Calculations on Pm-3m ScAl3(110) on Ia-3 La2O3(110) with r2SCAN+rVV10 yield a minimum interfacial distance of 1.84 Å and an interfacial dipole of 2.55 eV.
Calculations on a bcc Nb (110)/cubic KMnF<sub>3</sub> (110) stack with r2SCAN+rVV10 yield a minimum interfacial distance of 2.18 Å and an interfacial dipole of 1.51 eV.
Calculations on P63/mmc Ti2AlC(0001) on Pnna GeAsSe(001) with r2SCAN+rVV10 yield a minimum interfacial distance of 2.45 Å and an interfacial dipole of -0.27 eV.
Calculations on a cubic FeCo (110)/tetragonal NaMgAs (101) stack with r2SCAN+rVV10 yield a minimum interfacial distance of 2.49 Å and an interfacial dipole of 1.84 eV.
With r2SCAN+rVV10, we obtain for a L10 NbIr (101)/rhombohedral Sb<sub>2</sub>TeSe<sub>2</sub> (0001) stack a minimum interfacial distance of 2.65 Å.
Calculations on a monoclinic Nb<sub>2</sub>Se (100)/cubic CuI (110) stack with r2SCAN+rVV10 yield a minimum interfacial distance of 2.60 Å and an interfacial dipole of -0.65 eV.
Calculations on Pm-3m LuPd(100) on P42/mnm RuIn3(001) with r2SCAN+rVV10 yield a minimum interfacial distance of 2.78 Å and an interfacial dipole of -0.56 eV.
With r2SCAN+rVV10, we obtain for a hexagonal Ru (10-10)/cubic GeTe (100) stack a minimum interfacial distance of 2.44 Å and an interfacial dipole of 0.38 eV.